{"compound": "La2MnO4", "space_group": "Cmce", "method": "r²SCAN+U", "ρ_calc [g/cm³]": 6.40, "energy relative to competing phases [meV per atom]": 73}
{"compound": "YAuAl", "space_group": "P6̄2m", "method": "r2SCAN meta-GGA", "ρ_calc [g/cm³]": 8.32, "energy relative to competing phases [meV per atom]": 12, "cohesive energy of the solid [eV atom⁻¹]": 4.58, "N(E_F) [per eV per atom]": 0.52}
{"compound": "Sr₂Co₂O₅", "space_group": "Cmmm", "method": "r²SCAN+U", "ρ_calc [g/cm³]": 5.46, "energy relative to competing phases [meV per atom]": 46}
{"compound": "MoRuSn4", "space_group": "P4/nbm", "method": "r2SCAN meta-GGA", "ρ_calc [g/cm³]": 9.18, "energy relative to competing phases [meV per atom]": 148, "cohesive energy of the solid [eV atom⁻¹]": 4.11, "N(E_F) [per eV per atom]": 0.77}
{"compound": "KLaTiO₄", "space_group": "P4/nmm", "method": "r2SCAN meta-GGA", "ρ_calc [g/cm³]": 4.85, "energy relative to competing phases [meV per atom]": -23, "cohesive energy of the solid [eV atom⁻¹]": 6.24}
{"compound": "Co₂RhSe₄", "space_group": "Imma", "method": "r²SCAN+rVV10", "ρ_calc [g/cm³]": 6.90, "energy relative to competing phases [meV per atom]": 5, "cohesive energy of the solid [eV atom⁻¹]": 4.20}
{"compound": "fcc Rh", "lab value": "density 12.4 g/cm³ (fcc, 298 K), cohesive energy 5.76 eV per atom (heat of sublimation)", "method": "DFT (PBE)", "ρ_calc [g/cm³]": 12.17, "energy relative to competing phases [meV per atom]": -1, "cohesive energy of the solid [eV atom⁻¹]": 5.73, "N(E_F) [per eV per atom]": 1.35}
{"compound": "ScFe₂Si₂", "space_group": "Pbcm", "system": "no spin", "method": "r2SCAN meta-GGA", "ρ_calc [g/cm³]": 5.55, "cohesive energy of the solid [eV atom⁻¹]": 4.97, "N(E_F) [per eV per atom]": 1.23}
{"compound": "K₆BiH₂Br", "space_group": "Pmn2₁", "method": "r²SCAN+rVV10", "ρ_calc [g/cm³]": 2.83, "energy relative to competing phases [meV per atom]": 15, "cohesive energy of the solid [eV atom⁻¹]": 2.13}
{"compound": "Ta₅C₂PCl", "space_group": "P3̄m1", "method": "r²SCAN+rVV10", "ρ_calc [g/cm³]": 12.49, "energy relative to competing phases [meV per atom]": 77, "cohesive energy of the solid [eV atom⁻¹]": 7.74, "N(E_F) [per eV per atom]": 0.27}
{"compound": "orthorhombic SrPbO₃", "space_group": "Pnma", "lab value": "density 7.828 g/cm³ (perovskite, from unit-cell volume)", "method": "r2SCAN meta-GGA", "ρ_calc [g/cm³]": 7.71, "energy relative to competing phases [meV per atom]": -23, "cohesive energy of the solid [eV atom⁻¹]": 4.56}
{"compound": "Mn₅Co₈Ge₃", "space_group": "I4/mmm", "method": "r2SCAN meta-GGA", "ρ_calc [g/cm³]": 8.71, "cohesive energy of the solid [eV atom⁻¹]": 4.34, "N(E_F) [per eV per atom]": 0.35}
{"compound": "Rb2WCl6", "space_group": "Fm-3m", "method": "DFT (PBE)", "ρ_calc [g/cm³]": 3.48, "energy relative to competing phases [meV per atom]": -24, "cohesive energy of the solid [eV atom⁻¹]": 3.49, "N(E_F) [per eV per atom]": 0.88}
{"compound": "SrRh₄SbAs₂", "space_group": "P4/mmm", "system": "no spin", "method": "r2SCAN meta-GGA", "ρ_calc [g/cm³]": 8.36, "cohesive energy of the solid [eV atom⁻¹]": 4.70, "N(E_F) [per eV per atom]": 0.35}
{"compound": "BaMgHgAs₂", "space_group": "Pnma", "method": "r²SCAN+rVV10", "ρ_calc [g/cm³]": 6.44, "energy relative to competing phases [meV per atom]": 50, "cohesive energy of the solid [eV atom⁻¹]": 3.01}
{"compound": "NbReNi₂B₂", "space_group": "Pmn2₁", "method": "DFT (PBE)", "ρ_calc [g/cm³]": 10.96, "energy relative to competing phases [meV per atom]": 30, "cohesive energy of the solid [eV atom⁻¹]": 6.58, "N(E_F) [per eV per atom]": 0.63}
{"compound": "Pt₂ZrAl", "space_group": "P6₃/mmc", "method": "DFT (PBE)", "ρ_calc [g/cm³]": 12.10, "energy relative to competing phases [meV per atom]": -68, "cohesive energy of the solid [eV atom⁻¹]": 6.31, "N(E_F) [per eV per atom]": 0.63}
{"compound": "Ni₂Sn", "space_group": "Fd3̄m", "method": "r2SCAN meta-GGA", "ρ_calc [g/cm³]": 9.54, "cohesive energy of the solid [eV atom⁻¹]": 4.13, "N(E_F) [per eV per atom]": 0.38}
{"compound": "ZnAl2Se4", "space_group": "I-42m", "lab value": "ZnAl2Se4 (chalcopyrite type, I-4): density 4.37 g/cm³", "method": "r2SCAN meta-GGA", "ρ_calc [g/cm³]": 4.30, "cohesive energy of the solid [eV atom⁻¹]": 3.66}
{"compound": "La₃MnAs₃O", "space_group": "R3m", "method": "r2SCAN meta-GGA", "ρ_calc [g/cm³]": 5.98, "cohesive energy of the solid [eV atom⁻¹]": 5.20}
{"compound": "Cs₂Rh₂F₁₃", "space_group": "P1̄", "method": "r2SCAN meta-GGA", "ρ_calc [g/cm³]": 4.13, "energy relative to competing phases [meV per atom]": 32, "cohesive energy of the solid [eV atom⁻¹]": 3.33}
{"compound": "CmFe4P12", "space_group": "Im-3", "method": "r2SCAN meta-GGA", "ρ_calc [g/cm³]": 5.97, "energy relative to competing phases [meV per atom]": 6, "cohesive energy of the solid [eV atom⁻¹]": 4.25, "N(E_F) [per eV per atom]": 0.21}
{"compound": "Mg₂AlSi₂N₅", "space_group": "Cm", "system": "no spin", "method": "r2SCAN meta-GGA", "ρ_calc [g/cm³]": 3.17, "cohesive energy of the solid [eV atom⁻¹]": 5.42}
{"compound": "Ca₂Mn₃O₈", "space_group": "C2/m", "method": "r2SCAN meta-GGA", "ρ_calc [g/cm³]": 4.16, "energy relative to competing phases [meV per atom]": -44, "cohesive energy of the solid [eV atom⁻¹]": 5.34}